DFT results

Cr grain-boundary diffusion in fcc Au along the Σ5 (310)[001] symmetric tilt boundary was studied in RPBE (remark: the same calculation in r2SCAN missed its lab check; may depend on the cell's width; metastable, as the host can rebuild around the defect), where its excess energy of interstitial or interstitialcy Cr over the most favorable Cr state there equals 0.56 eV.